We ran PBEsol ΔSCF on r2SCAN+rVV10 geometries on a surface Si atom (bonded to H and 3 Si; 1.1 Å below the adsorbate-free surface's top heavy atom) beside reacted EtSH (split into C2H5S (on Si) and H (on Si)) on clean Si(111)(2×2), adatom–rest-atom model (0.65 nm⁻² coverage) (remark: its lab check passed, but had no case like this; the real surface's full reconstruction is left out; other products may be lower) and found that its core-level Si 2p3/2 binding energy (from the vacuum level of the adsorbate-free surface, calibrated to one measured line) is 104.38 eV and its core-level Si 2p3/2 binding-energy shift (relative to the substrate's own line) is 0.15 eV.
When a Si atom (bonded to 2 C and 2 N, and to N of the surface) of intact adsorbed SiMe2(NMe2)2 on β-Si3N4 (0001) surface without adsorbates (0.67 nm⁻² coverage) is calculated with PBEsol ΔSCF on r2SCAN+rVV10 geometries (remark: its lab check passed, but had no case like this; the surface is metastable, as it has a lower form; at best metastable, as a reacted form is lower), the core-level Si 2p3/2 binding energy (from the vacuum level of the adsorbate-free surface, calibrated to one measured line) is 107.69 eV and the core-level Si 2p3/2 binding-energy shift (relative to the substrate's own line) is 0.96 eV.
When a surface Si atom (bonded to 4 Ni and Si, and to Ru of the adsorbate; 0.2 Å above the adsorbate-free surface's top heavy atom; one of 2 alike) beside intact adsorbed RuCp2 on clean (010) face of orthorhombic NiSi (Pnma, shortest axis b) (0.89 nm⁻² coverage) is calculated with r2SCAN ΔSCF on r2SCAN+rVV10 geometries (remark: its lab check passed, but had no case like this; the thin slab distorts; the surface is metastable, as it has a lower form; partly dissociated, with a bond stretched by over 18%), the core-level Si 2p3/2 binding energy (from the Fermi level, calibrated to one measured line) is 99.10 eV, the core-level Si 2p3/2 binding-energy shift (relative to the substrate's own line) is -0.47 eV, the initial-state part of the Si 2p3/2 shift (relative to the substrate's own line) is -0.44 eV and the final-state (screening) part of the Si 2p3/2 shift (relative to the substrate's own line) is -0.03 eV.